crystal  symmetry  case  method  maximum first-shell C–neighbour separation r_max [angstrom]  out-of-plane strain normal to (001) [%]
orthorhombic Ta3CN2  Imm2, no. 44  +1% (001) biaxial strain  GGA-PBEsol  2.179  -0.688
CaCO3  Pnma  +0.8% biaxial strain in the (001) plane  r²SCAN  1.296  -1.232